Computed values

Q: What does PBE0-D3(BJ) give for the gas-phase reaction ZnMe(OtBu) → Zn(OtBu) + Me?
A: The length of the Zn-C bond to the dissociating ligand before dissociation is 1.905 Å, the cumulative Wiberg-Mayer bond order of the leaving ligand to the remaining fragment is 0.67, the compliance-based force constant of the bond that breaks is 244 N/m, the QTAIM charge of the leaving ligand in the reactant is -0.34 e and the electronic dissociation energy to unrelaxed fragments is 355 kJ mol⁻¹.